R-3m Bi2Te3(0001) on P21/c Ba2Bi2O5(10-1) / r2SCAN+rVV10 / work per unit area to separate the interface into two free surfaces 0.291 J m-2 / closest atomic contact across the interface 3.07 angstrom / interface dipole potential 0.418 eV
MnIr (110) contact to Mg3Sb2 (0001) / r2SCAN+rVV10 with HSE06 band edges (remark: this method failed a lab check: a barrier's change between two metals on one substrate) / barrier height ΦBn -0.0771 eV / barrier height ΦBp 0.595 eV
Sc2O2S (0001)/Bi2Se3 (0001) junction / r2SCAN+rVV10 / work per unit area to separate the interface into two free surfaces 0.278 J m-2 / closest atomic contact across the interface 3.06 angstrom / interface dipole potential -0.120 eV
YGe3 (021) contact to SiGe (110) / r2SCAN+rVV10 with HSE06 band edges (remark: this method failed a lab check: a barrier's change between two metals on one substrate) / barrier height ΦBn 0.485 eV / barrier height ΦBp 0.523 eV
I41/amd Sn(100) on P-3m1 Co2AlSi2(01-11), fit 2 / r2SCAN+rVV10 / work per unit area to separate the interface into two free surfaces 1.79 J m-2 / closest atomic contact across the interface 2.62 angstrom / contact potential difference Φ(Sn) − Φ(Co2AlSi2) -0.554 eV
Pt (100)/SrMoO4 (001) junction / r2SCAN+rVV10 (remark: this method failed a lab check: work of separation) / work per unit area to separate the interface into two free surfaces 0.849 J m-2
V2AlC (0001)/LiBr (100) junction / r2SCAN+rVV10 / closest atomic contact across the interface 2.57 angstrom / interface dipole potential 2.36 eV
LaPb3 (111) contact to CaIn2P2 (0001) / r2SCAN+rVV10 with HSE06 band edges (remark: this method failed a lab check: a barrier's change between two metals on one substrate) / barrier height ΦBn 0.999 eV / barrier height ΦBp 0.142 eV
TiSi2 on ZnSe(001) / r2SCAN with HSE06 band edges (remark: this method failed a lab check: a barrier's change between two contacts on one III–V crystal; this method failed a lab check: a barrier's change between two nitrides or other such compounds on Si or Ge) / barrier height ΦBn 0.805 eV / barrier height ΦBp 1.49 eV
Ho on AlGaAs2(001) / r2SCAN with HSE06 band edges (remark: this method failed a lab check: a barrier's change between two contacts on one III–V crystal; this method failed a lab check: a barrier's change between two nitrides or other such compounds on Si or Ge; 4f levels left out) / barrier height ΦBn 0.320 eV / barrier height ΦBp 1.42 eV
I4/mmm BaO2(110) on P-3m1 Ag2BaS2(10-11) / r2SCAN+rVV10 with HSE06 band edges / barrier height for holes going from BaO2 to Ag2BaS2 -1.09 eV / barrier height for electrons going from Ag2BaS2 to BaO2 0.784 eV
P63/mmc RhTe(10-11) on P-3m1 NiTe2(0001) / r2SCAN+rVV10 / work per unit area to separate the interface into two free surfaces 1.50 J m-2 / closest atomic contact across the interface 2.57 angstrom / contact potential difference Φ(RhTe) − Φ(NiTe2) 0.318 eV
Cu (110)/BaSiN2 (010) junction, coincidence cell 2 / r2SCAN+rVV10 (remark: this method failed a lab check: work of separation) / work per unit area to separate the interface into two free surfaces 0.948 J m-2
LiRhO2 (0001)/rhombohedral MoS2 (0001) junction / r2SCAN+rVV10 / work per unit area to separate the interface into two free surfaces 0.532 J m-2 / closest atomic contact across the interface 2.71 angstrom / interface dipole potential -1.57 eV
Au (100) contact to AlNbO4 (001), coincidence cell 2 / r2SCAN+rVV10 with HSE06 band edges (remark: this method failed a lab check: a barrier's change between two metals on one substrate) / barrier height ΦBn 1.28 eV / barrier height ΦBp 3.84 eV
CaCO3 (10-11)/GaPO4 (10-10) heterojunction, coincidence cell 3 / r2SCAN+rVV10 with HSE06 band edges / barrier height for holes going from CaCO3 to GaPO4 3.34 eV / barrier height for electrons going from GaPO4 to CaCO3 3.76 eV
Y0.5Bi0.5Sc0.75Lu0.25O3/KTa0.25Nb0.75O3 on Ba0.5Pb0.5Zr0.5Ge0.5O3(001) / a dielectric-dependent hybrid with spin–orbit coupling / barrier height for holes going from Y0.5Bi0.5Sc0.75Lu0.25O3 to KTa0.25Nb0.75O3 0.644 eV / calculated bandgap of Y0.5Bi0.5Sc0.75Lu0.25O3 4.19 eV / calculated bandgap of KTa0.25Nb0.75O3 2.96 eV
SiS2 (100)/CuGaS2 (103) heterojunction / r2SCAN+rVV10 with HSE06 band edges / barrier height for holes going from SiS2 to CuGaS2 -1.57 eV / barrier height for electrons going from CuGaS2 to SiS2 0.121 eV
MgxZn1−xO (x = 0.25)/ZnO heterojunction (substrate: In0.3125Al0.6875N(10−10)) / HSE06 with spin–orbit coupling (remark: this method failed a lab check: barrier for holes) / barrier height for holes going from Mg0.25Zn0.75O to ZnO -0.236 eV
AuBr (001)/hexagonal MoS2 (0001) heterojunction / r2SCAN+rVV10 with HSE06 band edges / barrier height for holes going from AuBr to MoS2 -0.125 eV / barrier height for electrons going from MoS2 to AuBr 0.933 eV
Cu3ScO6 (No. 65) / DFT-r2SCAN / D_calc 5.43 g/cc / E_hull (compound itself excluded from the hull) 51 meV/atom / atomization energy per atom 4.66 eV atom⁻¹
TaN/InGaAs2 (001) interface / r2SCAN with HSE06 band edges (remark: this method failed a lab check: a barrier's change between two contacts on one III–V crystal; this method failed a lab check: a barrier's change between two nitrides or other such compounds on Si or Ge) / barrier height ΦBn -0.0283 eV / barrier height ΦBp 0.547 eV
Ta2C (0001)/rhombohedral InSe (0001) junction / r2SCAN+rVV10 (remark: this method failed a lab check: work of separation) / work per unit area to separate the interface into two free surfaces 1.91 J m-2
TeO2 (101)/AlF3 (10-11) heterojunction, coincidence cell 2 / r2SCAN+rVV10 with HSE06 band edges / barrier height for holes going from TeO2 to AlF3 3.54 eV / barrier height for electrons going from AlF3 to TeO2 -3.09 eV
1L-MgAl2S4/1L-SnS2 / r2SCAN+rVV10 with HSE06 band edges (remark: this method failed a lab check: barrier for holes) / barrier height for holes going from SnS2 to MgAl2S4 -1.44 eV
Fd-3m Mg2GeO4(111) on Pn-3m Cu2O(111) / r2SCAN+rVV10 with HSE06 band edges / barrier height for holes going from Mg2GeO4 to Cu2O -3.04 eV / barrier height for electrons going from Cu2O to Mg2GeO4 0.255 eV
TaMoN (001) contact to FeSi (100) / r2SCAN+rVV10 with HSE06 band edges (remark: this method failed a lab check: a barrier's change between two metals on one substrate) / barrier height ΦBn 0.802 eV / barrier height ΦBp 0.653 eV
Au (111)/SrGeTeO6 (0001) junction / r2SCAN+rVV10 (remark: this method failed a lab check: work of separation) / work per unit area to separate the interface into two free surfaces 0.429 J m-2
Si (111)/TiO2 (110) [P4_2/mnm] heterojunction / r2SCAN+rVV10 with HSE06 band edges / barrier height for holes going from Si to TiO2 2.83 eV / barrier height for electrons going from TiO2 to Si 0.569 eV; vs experiment: the interface of Si with TiO2 (amorphous): conduction band offset 0.1 eV (TiO2's edge is the higher, film); the interface of Si with TiO2 (anatase): valence band offset 1 eV (Si's edge is the higher, film, amorphous interfacial layer present, temperature-dependent leakage current)
ThN (111) contact to PbO (100) / r2SCAN+rVV10 with HSE06 band edges (remark: this method failed a lab check: a barrier's change between two metals on one substrate) / barrier height ΦBn 0.200 eV / barrier height ΦBp 2.70 eV
P63mc CdS(11-20) on F-43m BAs(110) / r2SCAN+rVV10 with HSE06 band edges / barrier height for holes going from CdS to BAs -1.58 eV / barrier height for electrons going from BAs to CdS -1.14 eV
hexagonal ZnS (10-10)/AlAs (110) heterojunction / r2SCAN+rVV10 with HSE06 band edges / barrier height for holes going from ZnS to AlAs -0.651 eV / barrier height for electrons going from AlAs to ZnS 0.810 eV